HSE06 hybrid DFT run on RbO3Br (R3m), on the lattice of CsO3Br finished: computed direct band gap = 5.590 eV
PBE+D3(BJ) run on VSn2S2Se4 (Cm), +1.5% biaxial strain in the (001) plane finished: electronic DOS in a window of about ±0.2 eV centered on the Fermi energy = 0.531 states/eV per atom, spin polarization around the Fermi energy = 60.98 %, maximum local spin moment = 1.167 μ_B, elastic strain energy = 3.149 meV/atom, mean in-plane stress σ∥ (positive = tensile) = 1.496 GPa
DFT-LDA run on InGaPAs (Pm), -1.2% biaxial strain in the (100) plane finished: elastic strain energy = 2.366 meV/atom, mean in-plane stress σ∥ (positive = tensile) = -1.335 GPa
DFT-LDA run on Zr3Ge3N8 (R3) finished: me* = 1.46 m_0
PBE+U run on Mn3Cu3O8 (R-3m) finished: maximum local spin moment = 3.680 μ_B
DFT (PBEsol) run on Li4BaN2 (I41/amd), +1% biaxial strain in the (110) plane, other dimensions held finished: elastic strain energy = 0.811 meV/atom, mean in-plane stress σ∥ (positive = tensile) = 1.184 GPa
r2SCAN meta-GGA run on Cr4HfVC4 (C2/m) (remark: doubtful: it includes the strain energy of another functional's geometry) finished: E_form = -0.20 eV/atom
DFT (PBE) run on TiTaRuCo (P4mm) finished: electronic DOS in a window of about ±0.2 eV centered on the Fermi energy = 0.696 states/eV per atom, mean Fermi velocity ⟨vF⟩ = 3.106 10⁵ m/s, spin polarization around the Fermi energy = 27.77 %, maximum local spin moment = 1.304 μ_B, direction-averaged ωp = 4.165 eV, unscreened plasma energy in the basal plane = 4.276 eV